DFT results

Cleavage along a (111) plane decorated with C interstitials in CoSi2 (space group No. 225) (fluorite-type structure, 2.05 C per nm² or 1 per 4 primitive cells of the plane, neutral cell, cut between atomic planes 1.53 Å apart, with Si outermost on both sides) was studied in r²SCAN (remark: not checked against measurements), where its change in work of separation per C solute atom vs. the undoped crystal, without surface relaxation equals -0.44 eV, its σ_max of the rigid traction–separation curve equals 29.5 GPa and its change in peak cohesive stress (σ_max − σ_max,pure)/σ_max,pure equals -4.1 %. Within LAK on r²SCAN geometries, a Zn atom (bonded to 3 O; to 4 O without the defect; 2.58 Å from the defect) at an O vacancy (charge 0; the missing O was bonded to 2 Ga and 1 Zn; nearest metals Ga at 1.5 Å, Ga at 1.7 Å, Zn at 2.6 Å, Zn at 3.2 Å and Ga at 3.6 Å) in amorphous oxide of Ga and Zn in the atomic ratio 2:1 (remark: such values missed their lab check; a learned potential made the glass) is found to have a ⁶⁷Zn quadrupole coupling constant (C_Q) of 56.4 MHz. rock-salt MgO with 1 Li on Mg sites and 1 F on O sites in a 16-formula-unit supercell (lowest arrangement found, stress-free, space group I4mm) was studied in HSE06 on r²SCAN+rVV10 geometries (remark: not checked against measurements), where its computed Eg equals 6.55 eV. Within LAK on r²SCAN geometries, a Ga atom (bonded to 5 O; to 6 O without the defect; 2.17 Å from the defect) at an O vacancy (charge +2; the missing O was bonded to 3 Ga; nearest metals Ga at 1.7 Å, Ga at 2.1 Å, Ga at 2.2 Å, Ga at 2.5 Å and Ga at 3.3 Å) in amorphous oxide of In and Ga in the atomic ratio 1:5 (remark: such values missed their lab check; a learned potential made the glass) is found to have a ⁷¹Ga quadrupole coupling constant (C_Q) of 23.9 MHz.